Calculated properties

interstitial C near the SiO2/4H-SiC interfaces on both polar faces (model 3), 1.9 Å deep on the 4H-SiC side of interface 1, Si-face 4H-SiC(0001)/SiO2, 1 C + 2 Si bonds at q = +2, 4 Si bonds at q = -2 by r2SCAN meta-GGA (remark: one site in one model; the defect moves or rebonds away from this site; its depth differs with its charge; the same calculation in HSE06 missed its lab check) -> +1/0 CTL referenced to the 4H-SiC VBM 0.89 eV, 0/-1 CTL referenced to the 4H-SiC VBM 1.60 eV, -1/-2 CTL referenced to the 4H-SiC VBM 2.58 eV
one-electron reduction of aqueous [Ni(NH3)3(H2O)3]³⁺ to [Ni(NH3)3(H2O)3]²⁺ by PBE0-D3(BJ)/SMD//B3LYP-D4 with 12 explicit outer waters (remark: the method's mean absolute error on like measurements is 0.19 V) -> standard electrode potential relative to the standard hydrogen electrode (SHE) 2.10 V
an O vacancy near the interface of amorphous Al2O3 on amorphous SiO2, 6.1 Å into the amorphous SiO2 from interface 1, total charge 0, reaction: among the atoms of Si-Si + a free H atom, a step that forms Si-H by r2SCAN+rVV10 + transition-state theory with a kT/h prefactor (remark: one path at one site in one model; a more direct path may be much lower; may include a change elsewhere in the stack; not checked against measurements) -> decadic logarithm of the ZPVE-corrected rate constant of the reverse reaction in s⁻¹ at 125 °C -27.8, decadic logarithm of the ZPVE-corrected rate constant of the reverse reaction in s⁻¹ at 400 °C -10.9
the reaction SiHCl3* → SiCl3* + H* on Si-terminated MnP-type RhSi(011) (axes b < a < c) precovered with 20.2 Rh per nm², 1.58 nm² cell by r2SCAN+rVV10//rev-vdW-DF2 (remark: the same calculation in rev-vdW-DF2 missed its lab check on clean surfaces' barriers; an adsorbed state may be short-lived; it may split as it lands; the path may rise further; only an estimate, as no saddle converged; further bonds break past the saddle) -> Ea from the adsorbed reactant 0.20 eV
the gas-phase ligand exchange HfH3I + AlH3 → HfH4 + AlH2I by ωB97X-D3(BJ) -> newly formed Hf–H bond distance in product 1 1.85 Å, Mayer bond order (MBO) of the newly formed Hf–H bond in the first product 0.96, q_Hf (Hirshfeld, product 1) 0.76 e, new Al–I bond length in the second product 2.45 Å, MBO of the newly formed Al–I bond in product 2 1.20, Hirshfeld charge on Al in the second product 0.46 e
Ge (germanium), cobalt at an interstitial site (Co_{i}), at the measured lattice, charge +1, spin 1, about Td symmetry, nucleus: Ge with 4 Ge at 2.45 to 2.49 Å and 1 Co at 2.85 Å, 2.85 Å from the atom with the most spin, mean of 6 alike by DD-PBE0 on HSE06 geometries -> local spin population from Voronoi analysis -0.003 electrons
additional antimony atom in the amorphous AlN matrix, charge state +1, averaged over cells by r2SCAN+rVV10 on r2SCAN geometries (remark: not checked against measurements; a learned potential made the glass; a lower path may be missing) -> overall barrier to travel 10 Å from the most stable position 5.59 eV
insertion channel of the gas-phase SiHCl + Sn(CH3)4 reaction leading to Sn(SiHClCH3)(CH3)3 by ωB97M-V//ωB97X-D3(BJ) -> ΔH of reaction at 298 K -223.1 kJ/mol, molar Gibbs energy change on reaction at 100 °C and a pressure of 1 bar -167.3 kJ/mol, molar Gibbs energy change on reaction at 200 °C and a pressure of 1 bar -151.6 kJ/mol, molar Gibbs energy change on reaction at 300 °C and a pressure of 1 bar -136.0 kJ/mol, molar Gibbs energy change on reaction at 400 °C and a pressure of 1 bar -120.3 kJ/mol
one H atom on free-standing graphene with a six-atom hole (one ring) whose 6 rim atoms each carry one H, at the transition state for permeation by HSE06-D3(BJ) on r2SCAN+rVV10 geometries (remark: changing places with one of the sheet's atoms may be far easier; changing places with one of the sheet's atoms is probably far easier) -> total magnetic moment 1 Bohr magnetons
MgO (magnesia), boron substitutional on magnesium neighboring a gallium substitutional on magnesium (B_{Mg}–Ga_{Mg}), charge +1, spin 1/2, about Cs symmetry, nucleus: O with 1 B at 1.53 Å and 5 Mg at 2.09 to 2.39 Å, 1.53 Å from the atom with the most spin by HSE06 hybrid DFT (remark: this charge is never the stable one) -> smallest-magnitude principal value of the ¹⁷O hyperfine tensor -57.9 MHz, oxygen-17 hyperfine interaction tensor eigenvalue with the middle absolute value -58.4 MHz, principal component of A(¹⁷O) with the largest absolute value -76.6 MHz, core contribution to the ¹⁷O Fermi contact term 2.89 MHz
free-standing (001) slab of polar orthorhombic (Pca21) Hf0.5Zr0.5O2 with 6 cation layers, P along c, Hf and Zr in alternate planes, 1×2 periodicity, 2 OH⁻ on the positive polar surface and 2 H⁺ on the negative polar surface, doping 1 Be_Hf and 1 V_O per 53 Å², dopant sites in the top cation layer of the positive polar surface by LDA on r2SCAN+rVV10 geometries (remark: not checked against measurements; includes a lasting rearrangement of the host; sensitive to the arrangement of H) -> change in E_vac(positive polar face) − E_vac(negative polar face) due to doping 0.14 eV
clean Nb(110) surface after uptake of 4.3 N atoms/nm², reaction NH3(g) → N(surface) + 3/2 H2(g), periodic surface cell, 0.92 nm² in area by rev-vdW-DF2//r2SCAN+rVV10 (remark: r2SCAN+rVV10 missed its lab check) -> mean ΔE_rxn from zero up to this coverage -1.93 eV
HfZrO4 (P-1), Mn on Hf's site, an ordered alloy by r2SCAN with HSE06 band edges (remark: less sure for a partly filled d or f shell; a charge may not be stable; the host's gap may be too narrow; this method missed its lab check) -> (+/0) CTL above the VBM 0.65 eV, (+/0) CTL below the CBM 4.73 eV
gaseous Fe(chd)(CO)3, name: tricarbonyl(1,3-cyclohexadiene)iron by G0W0@ωB97X-D3(BJ)//ωB97X-D3(BJ) (remark: not checked against measurements) -> binding energy of occupied level 13 counted down from the HOMO, degenerate levels counted once 15.0 eV, binding energy of occupied level 14 counted down from the HOMO, degenerate levels counted once 15.6 eV, binding energy of occupied level 15 counted down from the HOMO, degenerate levels counted once 15.8 eV, binding energy of occupied level 16 counted down from the HOMO, degenerate levels counted once 16.0 eV, binding energy of occupied level 17 counted down from the HOMO, degenerate levels counted once 16.3 eV, binding energy of occupied level 18 counted down from the HOMO, degenerate levels counted once 16.7 eV
α-aluminum oxide (R-3c), carbon substitutional on oxygen neighboring a fluorine substitutional on oxygen (C_{O}–F_{O}), charge -3, C1 symmetry, local vibrational mode: the 2nd highest of 2 by PBEsol at r2SCAN's lattice (remark: its lab check passed, but had no case like this; may lie within the host's longitudinal optical band) -> harmonic vibrational frequency (80-site supercell, single k-point) 889 cm-1
amorphous oxide of Ga and Zn in the atomic ratio 1:2, O atom (bonded to 1 Ga and 2 Zn; 3.85 Å from the defect) at an O vacancy (charge +2; the missing O was bonded to 1 Ga and 3 Zn; nearest metals Zn at 2.3 Å, Zn at 2.8 Å, Zn at 3.3 Å, Zn at 3.3 Å and Zn at 3.6 Å) by LAK on r2SCAN geometries (remark: such values missed their lab check; a learned potential made the glass; includes a lasting rearrangement of the glass) -> C_Q(¹⁷O) 4.89 MHz